Computed values

Crystal & Symmetry & Functional & Result \\
\hline
Cl6Ga2I2Mn & C2/m & r2SCAN+U+rVV10 shifted to the HSE06 gap & refractive index in the long-wavelength limit 1.85; optical dielectric constant 3.41; 589 nm refractive index 1.89; long-wavelength Δn 0.170; birefringence at 589 nm 0.196; Abbe's number 27 \\
strontium magnesium vanadium oxide (SrMg14VO16) & Pmmm & r2SCAN+U shifted to the HSE06 gap & refractive index in the long-wavelength limit 1.76; optical dielectric constant 3.10; 589 nm refractive index 1.78; long-wavelength Δn 0.022; birefringence at 589 nm 0.024; optical absorption edge at 1 μm⁻¹ (direct transitions only) 4.80 eV \\
thallium copper selenide (TlCuSe) & P4/nmm & r2SCAN+rVV10 shifted to the HSE06 gap & refractive index in the long-wavelength limit 3.61; optical dielectric constant 13.1; 589 nm refractive index 4.33; long-wavelength Δn 0.285; birefringence at 589 nm 0.035; optical absorption edge at 1 μm⁻¹ (direct transitions only) 1.49 eV \\
cesium bismuth plutonium sulfide (Cs3Bi2PuS6) & C2/m & r2SCAN+rVV10 shifted to the HSE06 gap & refractive index in the long-wavelength limit 2.37; optical dielectric constant 5.62; 589 nm refractive index 2.49; long-wavelength Δn 0.151; birefringence at 589 nm 0.190; optical absorption edge at 1 μm⁻¹ (direct transitions only) 3.26 eV \\
C5H11F4N2P & P-1 & r2SCAN+rVV10 shifted to the HSE06 gap & refractive index in the long-wavelength limit 1.59; optical dielectric constant 2.52; 589 nm refractive index 1.61; long-wavelength Δn 0.167; birefringence at 589 nm 0.189; Abbe's number 46 \\
Na4MgGe2Se6 & C2 & r2SCAN shifted to the HSE06 gap & refractive index in the long-wavelength limit 2.31; optical dielectric constant 5.32; 589 nm refractive index 2.46; long-wavelength Δn 0.137; birefringence at 589 nm 0.137; Abbe's number 9.8 \\
Cs3I2Cl & P-3m1 & r2SCAN+rVV10 shifted to the HSE06 gap & refractive index in the long-wavelength limit 1.67; optical dielectric constant 2.80; 589 nm refractive index 1.71; long-wavelength Δn 0.007; birefringence at 589 nm 0.008; Abbe's number 30 \\
Ba4NaO12Sb3 & Im-3m & r2SCAN shifted to the HSE06 gap & refractive index in the long-wavelength limit 1.95; optical dielectric constant 3.79; 589 nm refractive index 1.98; Abbe's number 35; optical absorption edge at 1 μm⁻¹ (direct transitions only) 4.07 eV; computed absorption edge offset above Eg 0.48 eV \\
potassium sodium manganese chloride (KNaMnCl4) & P21/m & r2SCAN+U+rVV10 shifted to the HSE06 gap & refractive index in the long-wavelength limit 1.63; optical dielectric constant 2.65; 589 nm refractive index 1.65; long-wavelength Δn 0.023; birefringence at 589 nm 0.025; Abbe's number 43 \\
LiBaAs & P-6m2 & r2SCAN+rVV10 shifted to the HSE06 gap & refractive index in the long-wavelength limit 2.86; optical dielectric constant 8.18; 589 nm refractive index 3.59; long-wavelength Δn 0.349; birefringence at 589 nm 0.042; optical absorption edge at 1 μm⁻¹ (direct transitions only) 1.24 eV \\
C20H20I2N8 & P-1 & r2SCAN+rVV10 shifted to the HSE06 gap & refractive index in the long-wavelength limit 1.87; optical dielectric constant 3.49; 589 nm refractive index 1.94; long-wavelength Δn 0.567; birefringence at 589 nm 0.657; Abbe's number 15 \\
CMnO7S & P21/m & r2SCAN+U+rVV10 shifted to the HSE06 gap & refractive index in the long-wavelength limit 1.92; optical dielectric constant 3.68; 589 nm refractive index 2.04; long-wavelength Δn 0.328; birefringence at 589 nm 0.404; optical absorption edge at 1 μm⁻¹ (direct transitions only) 2.49 eV \\
rubidium sodium platinum chloride (RbNaPtCl6) & P312 & r2SCAN+rVV10 shifted to the HSE06 gap & refractive index in the long-wavelength limit 1.78; optical dielectric constant 3.17; 589 nm refractive index 1.84; long-wavelength Δn 0.005; birefringence at 589 nm 0.008; Abbe's number 18 \\
Cl2S2Y & P-1 & r2SCAN+rVV10 shifted to the HSE06 gap & refractive index in the long-wavelength limit 2.03; optical dielectric constant 4.14; 589 nm refractive index 2.16; long-wavelength Δn 0.254; birefringence at 589 nm 0.381; optical absorption edge at 1 μm⁻¹ (direct transitions only) 2.49 eV \\
BaNbO2(AsO4) & P21/c & r2SCAN shifted to the HSE06 gap & refractive index in the long-wavelength limit 1.85; optical dielectric constant 3.41; 589 nm refractive index 1.88; long-wavelength Δn 0.088; birefringence at 589 nm 0.096; Abbe's number 38 \\
Ag2AsKO4 & I-42m & r2SCAN shifted to the HSE06 gap & refractive index in the long-wavelength limit 1.88; optical dielectric constant 3.53; 589 nm refractive index 1.94; long-wavelength Δn 0.036; birefringence at 589 nm 0.043; optical absorption edge at 1 μm⁻¹ (direct transitions only) 2.89 eV \\